DFT results

1. bis(N,N'-diisopropylacetamidinato)magnesium adsorbed on α-cristobalite SiO2(101) with 4.9 single silanols per nm², intact molecule, surface coverage 0.61 nm^-2: r2SCAN+rVV10 (remark: at best metastable, as a reacted form is lower in r2SCAN+rVV10) shortest bond from adsorbate Mg to surface O 2.12 Å, shortest hydrogen bond (O-H···N, from the surface's H to the acceptor) 1.58 Å, largest change in Mg-N bond length on adsorption 0.265 Å, largest change in C-N bond length on adsorption 0.031 Å